{"formula": "InGaS2", "case": "sheet", "xc": "DFT (PBEsol)", "frequency of the lowest Γ-point optical mode (negative values denote imaginary frequencies) [1/cm]": 53.81}
{"formula": "Ir2NiCoAl4", "sg": "Cmmm", "xc": "SevenNet-0 (machine-learned potential)", "formation energy from the elements [eV atom⁻¹]": -0.80}
{"formula": "AgInAsI", "sg": "#160", "case": "-1.5% biaxial strain in the (11-20) plane", "xc": "DFT-LDA", "mean atomic volume [Å^3/atom]": 29.3}
{"formula": "In2GaSb3", "sg": "#44", "xc": "DFT-LDA", "remark": "without LO-TO splitting", "highest-frequency Γ mode without LO–TO splitting [1/cm]": 211}
{"formula": "BaPbZr2O6", "sg": "#38", "xc": "DFT (PBE)", "computed VBM–CBM gap [eV]": 3.43}
{"formula": "Pb2HfTiO6", "sg": "Amm2", "xc": "DFT (PBEsol)", "mean atomic volume [Å^3/atom]": 13.2}
{"formula": "Co2N3", "sg": "#164", "xc": "DFT (PBE)", "net magnetization [Bohr magnetons per atom]": 0.15}
{"formula": "4H-ZnS", "case": "started as P63mc (form 1)", "xc": "DFT (PBE)", "second-order elastic constant C33 [GPa]": 134.6, "second-order elastic constant C44 [GPa]": 28.27, "energy difference ΔE with respect to the wurtzite phase [meV per atom]": -1.40}
{"formula": "h-BN", "case": "at 2 GPa", "xc": "DFT (PBE)", "remark": "doubtful", "mh* (harmonic average over directions) [m_e]": 0.895}
{"formula": "WC-type NbN", "sg": "#187", "xc": "PET-OMAD-S (machine-learned potential)", "second-order elastic constant C44 [GPa]": 184.0}
{"formula": "Rb", "sg": "Im-3m", "case": "+3% uniaxial strain along [001]", "xc": "PET-OMAD-S (machine-learned potential)", "strain energy [meV per atom]": 0.346, "σ_uniaxial (tensile > 0) [GPa]": -0.091}
{"formula": "Ta4N", "sg": "Pm-3m", "xc": "DFT (PBEsol)", "calculated density [g/cc]": 15.95, "mean nearest-neighbour (NN) spacing [angstrom]": 2.302, "cell parameter a [angstrom]": 4.251, "Ta-site bond distance averaged over the first neighbor shell [angstrom]": 2.713}